Calculated properties

formula	symmetry	method	result
Sc8CTe4Se3	R-3m, no. 166	r2SCAN	colour parameter L* 58; a* value 8; color parameter b* -1; C*_ab 8
CrRhO4	Cmmm, no. 65	r2SCAN+U	spontaneous magnetization 0.21 T; spin polarisation P(E_F) 34 %